Calculated properties

compound  system  theory  remark  result
amorphous oxide of Ga and Zn in the atomic ratio 1:1  Zn atom (neighbours O at 1.89, 1.92, 2.06 and 2.48 Å; nearest metal Ga at 2.90 Å; 3.07 Å from the defect) at an O vacancy (charge +2; the missing O was bonded to 1 Ga and 3 Zn; nearest metals Ga at 2.2 Å, Zn at 2.7 Å, Zn at 2.8 Å, Zn at 2.8 Å and Zn at 3.1 Å)  LAK on r2SCAN geometries  such values missed their lab check; a learned potential made the glass; includes a lasting rearrangement of the glass  quadrupole coupling C_Q of ⁶⁷Zn 35.1 MHz; field-gradient asymmetry η 0.83
amorphous InGaZnO_x (In/Ga/Zn molar ratio 1/1/2)  Zn atom (bonded to 4 O; 2.99 Å from the defect) at interstitial H (charge -1; as a hydroxyl; nearest metals Zn at 2.2 Å, In at 2.4 Å, Zn at 2.4 Å, Zn at 2.7 Å and Zn at 3.0 Å)  HSE06 on r2SCAN geometries  such values missed their lab check; a learned potential made the glass; it may ionize in a larger cell; metals trap two of the electrons, and in HSE06 such forms are almost never as stable as charge +1; the sign means little, as η is near 1  quadrupole coupling C_Q of ⁶⁷Zn -19.2 MHz
amorphous In-Zn oxide (In:Zn = 1:2)  Zn atom (bonded to 4 O at 1.92 to 2.05 Å) (the higher in coupling of 2 such), defect-free, quenched sample 5  LAK on r2SCAN geometries  such values missed their lab check; a learned potential made the glass  quadrupole coupling C_Q of ⁶⁷Zn 42.7 MHz
amorphous InGaZnO_x (In/Ga/Zn molar ratio 2/1/3)  Zn atom (bonded to 4 O; 3.58 Å from the defect) at interstitial H (charge +1; as a hydroxyl; nearest metals Zn at 2.4 Å, Zn at 2.5 Å, In at 2.5 Å, Ga at 2.7 Å and In at 2.7 Å)  r²SCAN  such values missed their lab check; a learned potential made the glass; includes a lasting rearrangement of the glass  quadrupole coupling C_Q of ⁶⁷Zn 12.2 MHz; field-gradient asymmetry η 0.34
amorphous oxide of In and Zn in the atomic ratio 1:3  Zn atom (bonded to 4 O at 1.88 to 2.13 Å), sample 5, generated by quenching, no defect introduced  r2SCAN with semicore states  such values missed their lab check; a learned potential made the glass  quadrupole coupling C_Q of ⁶⁷Zn 26.6 MHz
amorphous In-Ga-Zn oxide (In:Ga:Zn = 5:1:3)  Zn atom (bonded to 4 O at 1.84 to 2.05 Å), defect-free, quenched sample 6  LAK on r2SCAN geometries  such values missed their lab check; a learned potential made the glass  quadrupole coupling C_Q of ⁶⁷Zn -26.5 MHz
amorphous oxide of Ga and Zn in the atomic ratio 5:1  Zn atom (bonded to 4 O at 2.00 to 2.03 Å), sample 8, generated by quenching, no defect introduced  r2SCAN with semicore states  such values missed their lab check; a learned potential made the glass  quadrupole coupling C_Q of ⁶⁷Zn 24.6 MHz
amorphous InGaZnO_x (In/Ga/Zn molar ratio 1/3/6)  Zn atom (bonded to 4 O; 2.61 Å from the defect) at an O vacancy with one H 2.9 Å away (charge -1; as H on metal; the missing O was bonded to 1 Ga and 2 Zn; the metals nearest to the vacant site are Ga at 1.5 Å, Zn at 1.7 Å, Zn at 1.8 Å, Zn at 2.7 Å and Ga at 3.3 Å)  r²SCAN  such values missed their lab check; a learned potential made the glass; metals trap two of the electrons, and in HSE06 such forms are almost never as stable as charge +1  quadrupole coupling C_Q of ⁶⁷Zn 28.2 MHz; field-gradient asymmetry η 0.24
amorphous InGaZnO_x (In/Ga/Zn molar ratio 1/4/1)  Zn atom (bonded to 5 O at 1.95 to 2.10 Å), sample 7, generated by quenching, no defect introduced  r2SCAN with semicore states  such values missed their lab check; a learned potential made the glass  quadrupole coupling C_Q of ⁶⁷Zn 15.8 MHz
amorphous InGaZnO_x (In/Ga/Zn molar ratio 1/1/4)  Zn atom (with a share of the trapped electrons; neighbours O at 1.99, 1.99 and 2.10 Å; nearest metal In at 2.63 Å; 2.35 Å from the defect) at interstitial H (charge -1; as a hydroxyl; nearest metals Zn at 2.3 Å, Zn at 2.7 Å, Zn at 2.7 Å, Ga at 2.8 Å and In at 2.8 Å)  r²SCAN  such values missed their lab check; a learned potential made the glass; metals trap two of the electrons, and in HSE06 such forms are almost never as stable as charge +1; includes a lasting rearrangement of the glass  quadrupole coupling C_Q of ⁶⁷Zn 18.3 MHz; field-gradient asymmetry η 0.41
amorphous oxide of In and Zn in the atomic ratio 1:5  Zn atom (bonded to 5 O; 3.48 Å from the defect) at interstitial H (charge +1; as a hydroxyl; nearest metals Zn at 2.4 Å, Zn at 2.4 Å, Zn at 2.5 Å, In at 2.7 Å and Zn at 2.7 Å)  HSE06 on r2SCAN geometries  such values missed their lab check; a learned potential made the glass  quadrupole coupling C_Q of ⁶⁷Zn -17.2 MHz
amorphous InGaZnO_x (In/Ga/Zn molar ratio 5/1/6)  Zn atom (bonded to 3 O; to 4 O without the defect; 2.08 Å from the defect) at an O vacancy (charge 0; the missing O was bonded to 1 In and 3 Zn; nearest metals In at 1.8 Å, Zn at 1.9 Å, Zn at 2.1 Å, Zn at 2.7 Å and Zn at 3.7 Å)  LAK on r2SCAN geometries  such values missed their lab check; a learned potential made the glass  quadrupole coupling C_Q of ⁶⁷Zn 27.7 MHz
amorphous oxide of Ga and Zn in the atomic ratio 2:1  Zn atom (bonded to 4 O; 3.48 Å from the defect) at an O vacancy holding one H (charge +1; as H on metal; the missing O was bonded to 2 Ga and 1 Zn; nearest metals Ga at 1.6 Å, Zn at 1.9 Å, Ga at 2.1 Å, Zn at 3.4 Å and Zn at 3.7 Å)  LAK on r2SCAN geometries  such values missed their lab check; a learned potential made the glass  quadrupole coupling C_Q of ⁶⁷Zn 36.8 MHz
amorphous oxide of Ga and Zn in the atomic ratio 1:5  Zn atom (bonded to 4 O; 3.47 Å from the defect) at an O vacancy holding two H (charge 0; as two H on metals; the missing O was bonded to 1 Ga and 3 Zn; nearest metals Ga at 1.8 Å, Zn at 2.0 Å, Zn at 2.7 Å, Zn at 2.8 Å and Zn at 3.1 Å)  LAK on r2SCAN geometries  such values missed their lab check; a learned potential made the glass  quadrupole coupling C_Q of ⁶⁷Zn 18.2 MHz
InGaZnO$_4$ (amorphous, quench rate = 3 K/ps)  Zn atom (bonded to 4 O; 3.46 Å from the defect) at interstitial H (charge -1; as H on metal; nearest metals Ga at 1.8 Å, In at 1.9 Å, Ga at 2.6 Å, In at 2.8 Å and Zn at 3.5 Å)  r²SCAN  such values missed their lab check; a learned potential made the glass; usually not the lowest form at this charge; includes a lasting rearrangement of the glass  quadrupole coupling C_Q of ⁶⁷Zn -17.2 MHz; field-gradient asymmetry η 0.74
amorphous In-Ga-Zn oxide (In:Ga:Zn = 3:1:1)  Zn atom (bonded to 3 O; to 4 O without the defect; 1.61 Å from the defect) at an O vacancy (charge 0; the missing O was bonded to 2 In and 2 Zn; nearest metals Zn at 1.6 Å, Zn at 1.8 Å, In at 1.8 Å, In at 2.5 Å and Zn at 3.7 Å)  LAK on r2SCAN geometries  such values missed their lab check; a learned potential made the glass  quadrupole coupling C_Q of ⁶⁷Zn 7.1 MHz
amorphous oxide of In and Zn in the atomic ratio 5:1  Zn atom (bonded to 4 O at 1.92 to 2.22 Å), sample 5, generated by quenching, no defect introduced  r2SCAN with semicore states  such values missed their lab check; a learned potential made the glass  quadrupole coupling C_Q of ⁶⁷Zn 28.1 MHz
amorphous oxide of In and Zn in the atomic ratio 1:1  Zn atom (bonded to 4 O; 3.71 Å from the defect) at an O vacancy holding two H (charge +2; as one H on metal and a hydroxyl; the missing O was bonded to 3 In; nearest metals In at 1.9 Å, In at 2.3 Å, In at 2.7 Å, Zn at 3.3 Å and Zn at 3.4 Å)  LAK on r2SCAN geometries  such values missed their lab check; a learned potential made the glass; includes a lasting rearrangement of the glass  quadrupole coupling C_Q of ⁶⁷Zn 40.9 MHz
amorphous Ga-Zn oxide (Ga:Zn = 1:2)  Zn atom (bonded to 4 O; 3.98 Å from the defect) at an O vacancy holding one H (charge +1; as H on metal; the missing O was bonded to 4 Zn; nearest metals Zn at 1.7 Å, Zn at 1.9 Å, Zn at 2.1 Å, Zn at 2.4 Å and Zn at 3.4 Å)  HSE06 on r2SCAN geometries  such values missed their lab check; a learned potential made the glass  quadrupole coupling C_Q of ⁶⁷Zn 34.7 MHz
amorphous InGaZnO_x (In/Ga/Zn molar ratio 1/2/1)  Zn atom (bonded to 4 O; 3.27 Å from the defect) at an O vacancy (charge 0; the missing O was bonded to 1 In and 2 Ga; nearest metals Ga at 1.5 Å, Ga at 1.6 Å, In at 2.3 Å, Zn at 2.9 Å and Zn at 2.9 Å)  r²SCAN  such values missed their lab check; a learned potential made the glass  quadrupole coupling C_Q of ⁶⁷Zn 24.3 MHz; field-gradient asymmetry η 0.62
amorphous In-Zn oxide (In:Zn = 2:1)  Zn atom (bonded to 5 O; 3.59 Å from the defect) at interstitial H (charge -1; as H on metal; nearest metals Zn at 1.7 Å, In at 1.9 Å, In at 2.7 Å, In at 3.1 Å and In at 3.2 Å)  r²SCAN  such values missed their lab check; a learned potential made the glass; usually not the lowest form at this charge  quadrupole coupling C_Q of ⁶⁷Zn 12.1 MHz; field-gradient asymmetry η 0.50